CdZnTe2 [R3m], -1% biaxial strain in the (0001) plane by PET-OMat-S (machine-learned potential) → strain energy 1.536 meV atom⁻¹, average in-plane stress (tensile positive) -0.759 GPa
CoNi2Ga [P4/mmm] by r²SCAN → Voigt-Reuss-Hill Poisson ratio ν<sub>VRH</sub> 0.307
barium aluminum sulfide [I422] by HSE06 → enthalpy of formation -1.65 eV per atom
carbon ditelluride [Pnma] by rVV10 → enthalpy of formation 1.08 eV per atom
Hf<sub>2</sub>Ti<sub>2</sub>Mn<sub>3</sub>Ir [Pmmm], ε<sub>biax</sub> = +0.8% in the (100) plane by MACE-MPA-0 (machine-learned potential) → strain energy 1.714 meV atom⁻¹, average in-plane stress (tensile positive) 2.247 GPa
Ag<sub>2</sub>S<sub>3</sub> [R-3m] by rVV10 → average DOS within approximately ±0.2 eV of the Fermi level 0.539 states/eV per atom
La<sub>5</sub>As<sub>4</sub>Sb [I4/mmm] by LDA (VWN) → average DOS within approximately ±0.2 eV of the Fermi level 0.094 states/eV per atom
B20 MnSi [P213], +1% biaxial strain in the (110) plane, other dimensions held by CHGNet 0.3.0 (machine-learned potential) → strain energy 2.229 meV atom⁻¹, average in-plane stress (tensile positive) 2.813 GPa